First-principles data

PBEsol gives a single gold adatom on molybdenum (110) subjected to 3% in-plane biaxial compression (remark: the same calculation in r2SCAN+rVV10 missed its lab check on metal adatoms) an adatom adsorption energy E_ads (gas-phase atom as zero, negative if bound) of -4.045 eV.

PBEsol gives a single Au atom adsorbed on monolayer hexagonal BN (remark: the same calculation in r2SCAN+rVV10 missed its lab check on metal adatoms) an adatom adsorption energy E_ads (gas-phase atom as zero, negative if bound) of -0.407 eV.

RPBE gives N_1 on W(100) (remark: not checked against measurements) an adatom adsorption energy E_ads (gas-phase atom as zero, negative if bound) of -6.799 eV.

rev-vdW-DF2 gives a lone Al ad-atom directly on RuO2(110), with no layer in between (remark: the same calculation in r2SCAN+rVV10 missed its lab check on metal adatoms) an adatom adsorption energy E_ads (gas-phase atom as zero, negative if bound) of -4.470 eV.

r²SCAN+rVV10 predicts that a single Ag adatom on Ta(110) under 3% of biaxial tension (remark: this method missed its lab check on metal adatoms; the program warned about an electronic state) has an adatom adsorption energy E_ads (gas-phase atom as zero, negative if bound) of -3.432 eV.

rev-vdW-DF2 predicts that a lone Pb ad-atom directly on RuAl(110), with no layer in between (remark: the same calculation in r2SCAN+rVV10 missed its lab check on metal adatoms) has an adatom adsorption energy E_ads (gas-phase atom as zero, negative if bound) of -4.098 eV.

rev-vdW-DF2 gives a lone Bi ad-atom directly on ZrN(100), with no layer in between (remark: the same calculation in r2SCAN+rVV10 missed its lab check on metal adatoms; the program warned about an electronic state) an adatom adsorption energy E_ads (gas-phase atom as zero, negative if bound) of -3.047 eV.

RPBE predicts that Pd/NiSi(010) (single adatom, clean surface, Pnma setting with b shortest) (remark: the same calculation in r2SCAN+rVV10 missed its lab check on metal adatoms; the thin slab distorts; the surface is metastable, as it has a lower form) has an adatom adsorption energy E_ads (gas-phase atom as zero, negative if bound) of -4.034 eV.

r²SCAN+rVV10 gives a single W adatom on Al(111) with Sn in a quarter of its top layer (remark: this method missed its lab check on metal adatoms; the adatom is metastable, as it's lower once it enters or rearranges the surface; the adatom is partly embedded, or the surface buckles under it; the added element's arrangement is assumed) an adatom adsorption energy E_ads (gas-phase atom as zero, negative if bound) of -5.683 eV.

r²SCAN+rVV10 gives single Zr adatom, θ-TaN(0001) with full NH coverage in place of the next N (remark: this method missed its lab check on metal adatoms; it has partly or wholly broken a bond of the surface; the program warned about an electronic state; the slab's magnetism may be an artefact; an idealized termination) an adatom adsorption energy E_ads (gas-phase atom as zero, negative if bound) of -7.434 eV.

PBEsol gives Mg_1 on Zr(0001) (remark: the same calculation in r2SCAN+rVV10 missed its lab check on metal adatoms) an adatom adsorption energy E_ads (gas-phase atom as zero, negative if bound) of -1.983 eV.

PBEsol gives Na_1 on Rh(110) (remark: the same calculation in r2SCAN+rVV10 missed its lab check on metal adatoms) an adatom adsorption energy E_ads (gas-phase atom as zero, negative if bound) of -2.516 eV.

PBEsol predicts that an isolated Mg atom adsorbed on the basal plane of single-layer 1T-SnS2 (remark: the same calculation in r2SCAN+rVV10 missed its lab check on metal adatoms) has an adatom adsorption energy E_ads (gas-phase atom as zero, negative if bound) of -2.265 eV.

rev-vdW-DF2 predicts that Co/ML-WSe2 (single adatom) at 3% biaxial tension (remark: the same calculation in r2SCAN+rVV10 missed its lab check on metal adatoms; the adatom is metastable, as it's lower once it enters or rearranges the surface) has an adatom adsorption energy E_ads (gas-phase atom as zero, negative if bound) of -2.223 eV.

RPBE gives a single Co adatom on Cu(111) with Zn in a quarter of its top layer (remark: the same calculation in r2SCAN+rVV10 missed its lab check on metal adatoms; the added element's arrangement is assumed) an adatom adsorption energy E_ads (gas-phase atom as zero, negative if bound) of -2.380 eV.

PBEsol predicts that a single Fe adatom on bare InAs(110) (remark: the same calculation in r2SCAN+rVV10 missed its lab check on metal adatoms; the adatom is metastable, as it's lower once it enters or rearranges the surface; it lies within the top layers, so is no ordinary adatom; functionals disagree on its spin) has an adatom adsorption energy E_ads (gas-phase atom as zero, negative if bound) of -3.108 eV.